First-principles data

## AgMg2GaS4 (I-42m, No. 121)
derived from AMSET without the carriers' screening of phonons (r2SCAN's bands fitted to HSE06's, with spin-orbit coupling), and from the phonons' Boltzmann equation (r2SCAN) results
ZT_max (p-type, T = 600 K, κph scaled from 300 K): 0.19

## Ba2SrIr (Immm, No. 71)
r2SCAN+rVV10 results
mean atomic volume: 45.2 A^3/atom

## Sc2RuIn (Fm-3m, No. 225), (110)-oriented surface
r2SCAN meta-GGA results
vacuum work function: 3.91 eV

## Hf2NbTc3 (P4/mmm, No. 123)
r2SCAN+rVV10 results
mass density: 12.39 g/cc
energy relative to competing phases: -1 meV atom⁻¹
cohesive energy per atom: 7.18 eV per atom
electronic DOS g(EF): 0.80 per eV per atom

## ScHfPd6 (P63/mmc, No. 194)
r2SCAN, from the optical spectrum results
free-carrier plasma frequency ωp: 3.92 eV

## LiGe3SbTe5 (R3m), (11-20) surface
r2SCAN+rVV10 results
E_surf: 0.48 J m-2

## AgInGeS4 (I-4, No. 82)
r2SCAN+rVV10 results
mass density: 4.37 g/cc
energy relative to competing phases: 18 meV atom⁻¹
cohesive energy per atom: 3.65 eV per atom

## CrTiTaO6 (P42nm, No. 102)
r2SCAN meta-GGA results
mass density: 6.50 g/cc
energy relative to competing phases: 1 meV atom⁻¹
cohesive energy per atom: 6.68 eV per atom

## InSnTe2 (R-3m)
r2SCAN+rVV10 results
E_form: -0.32 eV per atom

## InAlSb2 (P-4m2, No. 115), start: r²SCAN, carriers: electrons
G0W0@r2SCAN results
G0W0 electron effective mass along the lightest direction: 0.09 m_e
G₀W₀ conduction-band effective mass in the heavy-mass direction: 0.13 m_e
assured electron DOS mass mde from one-shot GW: 0.08 m_e
n-type Fermi surface complexity factor Nv*K* from G0W0: 1.1
assured electron complexity factor (G0W0): 0.9

## hexagonal perovskite Ba5Nb4O15
r2SCAN with the gap of HSE06, with independent particles results
highest principal refractive index n_max (450 nm): 2.26

## Pd5SbP (P4/mmm, No. 123)
r2SCAN meta-GGA results
magnetic moment: 0.00 Bohr magnetons per atom